Computed values

[optB88-vdW//rev-vdW-DF2] CH3CH(CH3)OH* → CH3CH(CH3)O* + H* on Rh(111) with 2.5 nm⁻² of preadsorbed N,N'-dimethylacetamidinate, 1.57 nm² cell, Me-amd: N,N'-dimethylacetamidinate (remark: the same calculation in rev-vdW-DF2 missed its lab check on clean surfaces' barriers; any barrier to entering the layer is left out): apparent activation energy relative to the gas-phase reactant = -0.26 eV
[optB88-vdW//rev-vdW-DF2] the reaction Ru(EtCp)* → Ru* + (EtCp)* on Al/Ru-terminated RuAl(110) (remark: the same calculation in rev-vdW-DF2 missed its lab check; DFT didn't follow the whole path): E_TS − E_IS, with the adsorbed reactant as initial state = 1.94 eV
[HSE] monoclinic hafnia, barium on the hafnium site paired with hydrogen at an interstitial site, total magnetic moment 1 μB for q = 0 and 0 μB for q = -1, metastable configuration at q = -1 (remark: one charge is never the lowest (negative U); such values missed their lab check): spectral width of the emission at T = 0 K (e⁻ capture, initial q = 0) = 0.55 eV
[G0W0@ωB97X-D3(BJ)//ωB97X-D3(BJ)] gaseous SnH2(CF3), name: dihydrido(trifluoromethyl)tin (remark: not checked against measurements): ionization energy of occupied level 1, counted from the highest, degenerate levels grouped = 9.1 eV, ionization energy of occupied level 2, counted from the highest, degenerate levels grouped = 11.4 eV, ionization energy of occupied level 3, counted from the highest, degenerate levels grouped = 11.7 eV, ionization energy of occupied level 4, counted from the highest, degenerate levels grouped = 12.2 eV, ionization energy of occupied level 5, counted from the highest, degenerate levels grouped = 12.6 eV, ionization energy of occupied level 6, counted from the highest, degenerate levels grouped = 15.0 eV
[HSE06 ΔSCF on r²SCAN+rVV10 geometries] α-cristobalite SiO2(101) with 4.9 OCH3 per nm², surface O atom (bonded to C and Si, and to Al of the adsorbate; 0.9 Å below the adsorbate-free surface's top heavy atom) beside reacted AlMe3 (split into C2H6Al (on O) and C2H6 (with CH3 from the slab, with no bond to the surface)), coverage 0.61 per nm² (remark: its lab check passed, but had no case like this; other products may be lower): binding energy E_b of the oxygen 1s level with respect to the vacuum level of the surface without adsorbates (calibrated to one measured line) = 538.23 eV, E_B(O 1s) − E_B(substrate O 1s) = 1.43 eV
[r²SCAN+rVV10//rev-vdW-DF2] reaction HfH(NH2)(Cp)* → Hf(NH2)(Cp)* + H* on Hf/N-terminated HfN(100) (remark: this method puts whole depositions too far uphill): reaction energy with each species adsorbed separately = 0.50 eV
[r²SCAN+rVV10] anatase TiO2:Dy,Ta (1 Dy and 1 Ta at Ti sites, 16-formula-unit cell), lowest-energy configuration found, zero stress, space group P1 (remark: not checked against measurements): mean Ti–X distance (X = bonded atom) = 1.946 Å, effective coordination number (ECN) of titanium = 5.8, mean Dy–X distance (X = bonded atom) = 2.164 Å, effective coordination number (ECN) of dysprosium = 5.8, mean Ta–X distance (X = bonded atom) = 1.975 Å, effective coordination number (ECN) of tantalum = 5.9
[GGA-PBEsol] hafnium orthosilicate (HfSiO4) (#141), gold diffusing interstitially, path: the lowest for long-range travel along one line, charge -1 (remark: a rival form or path lies close; not checked against measurements): activation volume for migration (positive when the barrier increases with pressure) = 0.0 Å^3, rate of change of the diffusion barrier with equibiaxial tensile strain in the (001) plane = -27 meV/%, (∂E_m/∂ε)_min over orientations, uniaxial stress along [100], tension positive = -24 meV/%, (∂E_m/∂ε)_max over orientations, uniaxial stress along [100], tension positive = -1 meV/%
[r²SCAN on r²SCAN+rVV10 geometries] clean p(2×2)-reconstructed Si0.5Ge0.5(100) surface with asymmetric dimers, O atom (bonded to H and C) of intact adsorbed acetylacetone (enol), surface coverage 0.82 nm⁻² (remark: one random arrangement of the alloy): ground-state q_Bader(O) = -1.17 e, final-state partial charge on O from Bader analysis, including the charge of the core hole = -0.75 e, number of electrons gained by the adsorbate on core-hole formation from Bader analysis, which overestimates the charge transfer = 0.35
[r²SCAN on HSE06 geometries] α-aluminum oxide (#167), ruthenium on the aluminum site, charge -2, spin 1/2, about C1 symmetry, nucleus: O with 3 Al at 1.75 to 1.86 Å and 1 Ru at 2.23 Å, 2.23 Å from the atom with the most spin (remark: this charge is never the stable one): electric quadrupole interaction constant eQV_zz/h of O-17 = 2.34 MHz, Voronoi atomic spin population ρ = 0.068 electrons
[HSE] monoclinic zirconium dioxide, carbon on the oxygen site paired with silicon on the zirconium site, charge -1, spin 1/2, on the O site with 4 Zr at a mean 2.21 Å, about C1 symmetry, nucleus: Zr with 6 O at 2.03 to 2.35 Å and 1 C at 2.35 Å, 2.35 Å from the atom with the most spin (remark: this charge is never the stable one): ⁹¹Zr quadrupole coupling constant C_Q = -34.8 MHz, η_Q = 0.78, Voronoi atomic spin population ρ = 0.021 electrons, l = 0 projected spin population in the atom's PAW sphere = 0.001 electrons, site-projected net spin of p character (PAW sphere) = 0.001 electrons, atomic d spin population ρ_d (PAW sphere) = 0.007 electrons
[r²SCAN with HSE06 band edges] GaAl7N8 (Cm), Ce on Ga's site, an ordered alloy, with the pure elements as reservoirs (remark: not checked against measurements): E_form (E_F at midgap) = 0.94 eV, equilibrium charge state for a mid-gap Fermi level = 1 e
[rev-vdW-DF2] Si3H8/CO-covered tetragonal MoSi2(112) (Si-terminated, 9.7 CO/nm²), slab area 1.24 × 10⁻¹⁴ cm² per cell (remark: the surface itself rearranges; the layer rearranges into a lower form than its reference; the layer has a lower arrangement that the search missed; may include a further rebuilding of the surface): net Bader charge of the adsorbate = 0.13 e, work function change upon adsorption, ΔΦ = -0.88 eV, ω_max of the adsorbate (harmonic) = 2202 1/cm
[r²SCAN] W (Im-3m), ordered alloy with Pd on 1 of 16 W sites, neutral W15Pd cell of symmetry Pm-3m, in tension along [100], other stresses relaxed (remark: not checked against measurements; earlier instabilities weren't tested): ideal strength in tension (first peak of the true stress vs. strain curve) = 24.7 GPa, engineering strain at the peak of the tensile stress–strain curve = 15 %, relative change in theoretical tensile strength σ_th vs. the pure host = -23.7 %
[transition-state theory with Eckart tunneling on r²SCAN-D4//ωB97X-D3(BJ)] the gas-phase protolysis RhCp(CO)2 + CH3CH2OH → Rh(CH3CH2O)(CO)2 + CpH (remark: the same calculation in ωB97M-V missed its lab check on rates): log10 of the high-pressure-limit rate constant (cm³ molecule⁻¹ s⁻¹) at 100 °C = -28.8, log10 of the high-pressure-limit rate constant (cm³ molecule⁻¹ s⁻¹) at 200 °C = -24.7, log10 of the high-pressure-limit rate constant (cm³ molecule⁻¹ s⁻¹) at 300 °C = -22.5, log10 of the high-pressure-limit rate constant (cm³ molecule⁻¹ s⁻¹) at 400 °C = -21.3
[r²SCAN on r²SCAN+rVV10 geometries] bare Cu(110), surface Cu atom (bonded to 7 Cu, and to Cl of the adsorbate; 0.1 Å above the adsorbate-free surface's top heavy atom; one of 2 alike) beside the adsorbed product of the step MoO2Cl2 → MoO2Cl* + Cl*, coverage 0.93 per nm² (remark: not fully relaxed in its magnetic state; the product may have lower forms): ground-state q_Bader(Cu) = 0.21 e, final-state partial charge on Cu from Bader analysis, including the charge of the core hole = 0.69 e
[binary-encounter-Bethe (BEB) theory on G0W0 levels//ωB97X-D3(BJ)] gaseous SnF4(PH3), name: tetrafluoro(phosphine)tin (remark: not checked against measurements): Maxwell-averaged electron ionisation rate coefficient ⟨σv⟩ at T_e = 2 eV = 5.9e-17 m³/s, Maxwell-averaged electron ionisation rate coefficient ⟨σv⟩ at T_e = 3 eV = 8.4e-16 m³/s, Maxwell-averaged electron ionisation rate coefficient ⟨σv⟩ at T_e = 5 eV = 8.4e-15 m³/s, Maxwell-averaged electron ionisation rate coefficient ⟨σv⟩ at T_e = 10 eV = 6e-14 m³/s
[LAK ΔSCF on r²SCAN geometries] amorphous Ga-Zn-O with Ga:Zn = 1:2, Ga atom (neighbours O at 1.83, 1.85, 1.87 and 1.92 Å; nearest metal Ga at 3.13 Å; 2.21 Å from the defect) at interstitial H (charge +1; as a hydroxyl; nearest metals Ga at 2.2 Å, Ga at 2.4 Å, Zn at 2.5 Å, Zn at 2.7 Å and Zn at 2.9 Å) (remark: not checked against measurements; a learned potential made the glass; without the cell's charged background, about 0.2 eV higher per unit of positive charge): ΔE_B(Ga 2p) with respect to the pristine-film Ga average = 0.40 eV
[PBE0-D3(BJ)/SMD//B3LYP-D4] F⁻ attack on a Ge(OH)F2-SiH3 cluster representing SiGe with Ge–Si bond rupture in aqueous medium, associative pathway, 3 additional explicit waters, etchant concentration 1 mol/L (remark: this method missed its lab check; the change with temperature is unreliable; ωB97M-V's barriers for Ge and SiGe are far above those from measured etch rates): log10 of the Eyring rate constant per bond (s⁻¹) at 80 °C and 1 M etchant = -11.2
[r²SCAN-D4//ωB97X-D3(BJ)] gas-phase B(CH3)3 + NH2 abstraction product complex before separation into B(CH2)(CH3)2 and NH3, total electron spin 1/2 (remark: not checked against measurements): enthalpy relative to the separated reactants at 298 K = -87.7 kJ/mol
[r²SCAN-D4//ωB97X-D3(BJ)] gas-phase dissociative electron attachment e⁻ + V(SiMe3)Cl3 → V(SiMe3)Cl2 + Cl⁻ (remark: not checked against measurements): thermochemical threshold at 0 K = 0.36 eV
[G0W0@ωB97X-D3(BJ)//ωB97X-D3(BJ)] gaseous ReH3, name: rhenium trihydride (remark: not checked against measurements; a ground state's spin is unsure): ionization energy of occupied level 7, counted from the highest, degenerate levels grouped = 11.8 eV, ionization energy of occupied level 8, counted from the highest, degenerate levels grouped = 12.7 eV, ionization energy of occupied level 9, counted from the highest, degenerate levels grouped = 13.1 eV, ionization energy of occupied level 10, counted from the highest, degenerate levels grouped = 14.0 eV
[r²SCAN] ordered Hf0.5Zr0.5O2 (#7), carbon on the oxygen site paired with yttrium on the zirconium site, polar orthorhombic, layer-by-layer Hf/Zr ordering on (001), defect charge -1, O site (nearest neighbors: 2 Hf at 2.13–2.25 Å, 2 Zr at 2.13–2.26 Å) (remark: such values missed their lab check): initial-state ΔBE(O 1s) vs. defect-free crystal (single atom at r = 3.0 Å from defect center) = -0.57 eV, initial-state ΔBE(O 1s) vs. defect-free crystal (single atom at r = 3.1 Å from defect center) = -0.26 eV, initial-state ΔBE(O 1s) vs. defect-free crystal (single atom at r = 3.2 Å from defect center) = -0.38 eV, initial-state ΔBE(O 1s) vs. defect-free crystal (single atom at r = 3.4 Å from defect center) = -0.27 eV, initial-state ΔBE(O 1s) vs. defect-free crystal (single atom at r = 3.5 Å from defect center) = -0.36 eV
[LAK on r²SCAN geometries] amorphous Ga-Zn oxide (Ga:Zn = 2:1), Ga atom (bonded to 4 O; 3.29 Å from the defect) at an O vacancy holding two H (charge +2; as one H on metal and a hydroxyl; the missing O was bonded to 2 Ga and 2 Zn; nearest metals Ga at 1.9 Å, Zn at 1.9 Å, Ga at 2.4 Å, Zn at 2.5 Å and Zn at 3.3 Å) (remark: such values missed their lab check; a learned potential made the glass): ⁷¹Ga quadrupolar coupling constant C_Q = 30.0 MHz